Calculated properties

At the DFT (LDA) level, LiPt4Au2Cd (Pmmm) (-1.2% biaxial strain in the (001) plane) shows a cell length a of 2.741 Å, a unit cell dimension b of 5.444 Å, a c of 8.165 Å, a crystallographic density D_x of 17.64 g/cm³, an average distance from each atom to its closest neighbor of 2.695 Å and a min. Pt–1NN distance of 2.667 Å.

According to DFT-PBEsol, Hf2CN (R-3m) has a cell length a of 3.219 Å, a c of 15.77 Å, a crystallographic density D_x of 13.49 g/cm³, an average distance from each atom to its closest neighbor of 2.271 Å, a min. C–1NN distance of 2.267 Å and a distance from C to its farthest first-shell neighbor of 2.267 Å.